Simulation summary

## Rb2AgCuCl4 (Fddd)
r2SCAN+rVV10 results
calculated direct band gap: 2.15 eV

## HgGeAsBr (P3m1)
HSE06 results
calculated direct band gap: 2.05 eV
calculated SOC-corrected band gap: 1.74 eV
calculated smallest same-k valence-to-conduction gap with SOC: 1.94 eV